PBEsol run on NbN (Fm-3m) finished: electronic density of states near the Fermi level (within about 0.2 eV) = 0.423 states/eV per atom, mean Fermi velocity ⟨vF⟩ = 9.164 10⁵ m/s
PBE run on In3N2As (P3m1) finished: electronic density of states near the Fermi level (within about 0.2 eV) = 0.167 states/eV per atom, unscreened plasma energy averaged over polarisation directions = 2.205 eV, basal-plane Drude plasma energy ħω_p = 2.475 eV, intraband plasma frequency ωp (E ∥ c) = 1.527 eV, direction-averaged ρλ = 51.32 10⁻¹⁶ Ω m², resistivity–mean free path product in the basal plane = 42.42 10⁻¹⁶ Ω m²
revPBE run on trichromium silicide (Cr3Si) (Fm-3m) (remark: doubtful) finished: electronic density of states near the Fermi level (within about 0.2 eV) = 0.643 states/eV per atom, mean Fermi velocity ⟨vF⟩ = 2.744 10⁵ m/s, spin polarisation near the Fermi level = -34.43 %, largest on-site spin moment = 1.304 Bohr magnetons
PW91 run on ordered NiGe0.5Si0.5 (Pmm2) finished: electronic density of states near the Fermi level (within about 0.2 eV) = 0.321 states/eV per atom, mean Fermi velocity ⟨vF⟩ = 5.770 10⁵ m/s
BLYP run on carborundum (SiC) (R3m) finished: electronic density of states near the Fermi level (within about 0.2 eV) = 0.164 states/eV per atom
r2SCAN run on Pt3Cd3Ga2 (Pmm2) finished: electronic density of states near the Fermi level (within about 0.2 eV) = 0.298 states/eV per atom
PBE run on NiW2 (Fm-3m) finished: electronic density of states near the Fermi level (within about 0.2 eV) = 1.246 states/eV per atom, mean Fermi velocity ⟨vF⟩ = 3.560 10⁵ m/s
r2SCAN run on YTiO3 (Pm-3m) finished: electronic density of states near the Fermi level (within about 0.2 eV) = 0.383 states/eV per atom
r2SCAN run on Ni2AuSn (Fm-3m) finished: electronic density of states near the Fermi level (within about 0.2 eV) = 0.522 states/eV per atom, mean Fermi velocity ⟨vF⟩ = 6.813 10⁵ m/s
LDA run on WHfSSe3 (P3m1) finished: electronic density of states near the Fermi level (within about 0.2 eV) = 0.179 states/eV per atom
PBEsol run on Ag4AsF (R-3m), pressurized to 5 GPa finished: electronic density of states near the Fermi level (within about 0.2 eV) = 0.172 states/eV per atom
LDA run on VNbS4, atomically thin sheet, εxx = +2%, other strain components zero, x ∥ shortest lattice vector finished: electronic density of states near the Fermi level (within about 0.2 eV) = 0.931 states/eV per atom, largest on-site spin moment = 0.000 Bohr magnetons